compound	space group	method	remark	ΔE_mix vs. C2 TiNiAl6 and C2 TaNiAl6 [meV per atom]
TaTi2Ni3Al18	C2	SevenNet-l3i5 (machine-learned potential)	doubtful: it relaxed to a cell whose proportions differ from the given one's by over 8%	-0.396